Calculated properties

We ran PBEsol on the hafnium tantalum nitride HfTa₂N [P4/nmm] (remark: without LO-TO splitting) and found that its highest-frequency Γ mode without LO–TO splitting is 578 cm⁻¹.
We ran PBEsol on the rubidium strontium tin telluride Rb₂SrSnTe₄ [I4̄2m] and found that its modulus of rigidity (Hill average) is 5.01 GPa, its aggregate Young's modulus Y (VRH) is 13.63 GPa, its single-crystal elastic constant C11 is 29.53 GPa, its single-crystal elastic constant C12 is 5.14 GPa and its single-crystal elastic constant C13 is 9.59 GPa.
We ran rev-vdW-DF2 on the strontium palladium gold silicide SrPdAuSi₂ [I4̄m2] and found that its average volume per atom is 19 A^3/atom.
When ordered Mg₀.₂₅Cd₀.₂₅Zn₀.₅ [Cmmm] is calculated with r2SCAN, the average volume per atom is 18 A^3/atom.
When InGa6P7 [Imm2] is calculated with r2SCAN (remark: doubtful), the me* is 0.32 m0.
We ran r2SCAN on Li6S2Se [I4/mmm] (+1.5% biaxial strain in the (001) plane) (remark: without LO-TO splitting) and found that its highest-frequency Γ mode without LO–TO splitting is 478 cm⁻¹.
When SrHe2TiF6 [Fm-3m] is calculated with r2SCAN+D3(BJ), the εs is 6.
When intermetallic SrIn₄Bi₂ [C2/m] is calculated with PBEsol, the lowest zone-center optical phonon frequency (negative if imaginary) is 39.32 cm⁻¹.